[r2SCAN+rVV10] beta-B₃Si, substitutional Mn impurity at the Si site (Mn_{Si}) (site 1 of 2), 1 in 16: net spin moment of the cell = 3 μB, largest spin moment on one atom = 3.243 μB
[DFT-PBEsol] gamma-Y2Si2O7 in P21/c, In substituting for Si, 1 in 8: net spin moment of the cell = 1 μB, largest spin moment on one atom = 0.153 μB